- tetragonal Ga4PdNi3Y2 [P-4m2, no. 115]: r2SCAN E_form -0.66 eV per atom
- Y3Au4Si4 [Immm]: r2SCAN E_form -0.75 eV per atom
- orthorhombic CrWB [Pnma, no. 62]: r2SCAN E_form -0.29 eV per atom
- trigonal Ga6CoCa2 [P-3m1, no. 164]: r2SCAN E_form -0.36 eV per atom